Simulation summary

Task: estimate the DFT (r2SCAN) result for ZrV6Sn6 [#191].
Answer: volume 18.3 Å3/atom